{"compound": "orthorhombic CaCdCu4O6", "space_group": "Pmm2, no. 25", "method": "r²SCAN", "density of states within about 0.4 eV of the Fermi energy [states/eV per atom]": 0.283, "G_VRH [GPa]": 30.51, "Young's modulus E in the Hill approximation [GPa]": 81.21, "isotropic Poisson ratio (VRH)": 0.331, "longitudinal acoustic velocity (polycrystalline average) [km/s]": 4.556, "vt (polycrystal) [km/s]": 2.290}
{"compound": "trigonal ZrTa5C6", "space_group": "P-3m1, no. 164", "method": "r2SCAN-L", "density of states within about 0.4 eV of the Fermi energy [states/eV per atom]": 0.300}
{"compound": "TaNb2Mo3", "space_group": "P4/mmm", "method": "vdW-DF3-opt2", "density of states within about 0.4 eV of the Fermi energy [states/eV per atom]": 0.720}
{"compound": "trigonal B2Al4N5P", "space_group": "P3m1, no. 156", "method": "revTPSS", "density of states within about 0.4 eV of the Fermi energy [states/eV per atom]": 0.071}